* Ga3Rh4Fe (space group #123): DFT (r2SCAN) net spin moment 0.0 Bohr magnetons per atom
* UCrRbO6 (space group #14): r2SCAN+U G-modulus 21 GPa, elastic modulus 53 GPa
* Rh3Ca2P (space group #213): DFT (r2SCAN) G-modulus 48 GPa, elastic modulus 129 GPa
* Nb2PbO6 (space group #15): DFT (r2SCAN) largest principal value of the r2SCAN BTE lattice thermal conductivity tensor at 300 K 3.72 W m⁻¹ K⁻¹
* ordered Sn0.5Ge0.5 (space group #216): r2SCAN+rVV10 T_vis (daylight, 10 nm thick film) 29 %, −Re(ε)/Im(ε) at a wavelength of 633 nm 0.00, reflectance (633 nm) 46 %, absolute reflectance anisotropy between polarizations at 633 nm 0 points, a* − b* 5.8
* ThSrBr6 (space group #51): r2SCAN+rVV10 cell volume per atom 30 Å³/atom
* Ag2Hg3CdGa2S8 (space group P1): hybrid DFT (HSE06) cell volume per atom 24 Å³/atom
* GaV3O9 (space group C2/c), (111) surface: DFT (r2SCAN) (remark: may be polar) E_surf 0.7 J/m^2
* A15 V3Ge (space group Pm-3n), (111) surface: DFT (r2SCAN) E_surf 2.4 J/m^2
* double perovskite MnNiBi2O6 (space group #14): r2SCAN+rVV10 mass density 9.17 g/cc, formation energy with respect to competing phases 9 meV per atom, atomisation energy per atom 4.62 eV/atom
* Sc5SbSe4 (space group #71): DFT (r2SCAN) mass density 5.14 g/cc, formation energy with respect to competing phases 44 meV per atom, atomisation energy per atom 4.93 eV/atom, electronic DOS g(EF) 0.57 per eV per atom
* In4TiLi3 (space group #123): r2SCAN with the coupling to phonons Sommerfeld constant from r2SCAN with any spin-orbit coupling correction included 12.55 mJ/(mol K²)
* Co3Y2 (space group #64): r2SCAN+rVV10 site magnetic moment (max.) 1.80 μB, volume magnetization μ0M 0.00 T, Fermi-level spin polarization magnitude 0.00 %, energy by which FM order is favored over the best competing order -17 meV per magnetic atom
* AlRhO3 (space group P63/mmc): DFT (r2SCAN) B0 242 GPa
* ZrSi2-type HfGe2: r2SCAN, intrinsic part, bands filled at 300 K r2SCAN SHC -618 ħ/e S/cm, σSH (r2SCAN, spin ∥ spin current) 135 ħ/e S/cm
* hexagonal perovskite Nb4Ba5O15(0001): r2SCAN+rVV10 E_surf 0.8 J/m^2